Within DFT-LDA, ordered Hf0.4Zr0.6N (I4/mmm, no. 139) is found to have a calculated band gap of 0.00 eV.
Ag2MgSiTeSe3 (Cm, no. 8) was studied in GGA-PBEsol, where its formation energy from the elements equals -0.40 eV per atom.
Ru2CaS5O (Cm, no. 8) (uniaxial strain ε = -1% along [100]) was studied in r2SCAN meta-GGA, where its DOS within ~0.2 eV of EF equals 0.379 states/eV per atom, its strain energy per atom equals 0.642 meV/atom and its uniaxial stress (tension positive) equals -1.155 GPa.
Zn4SrGe3 (P4/mmm, no. 123) was studied in HSE12s+SOC, where its average volume per atom equals 19.8 Å^3/atom.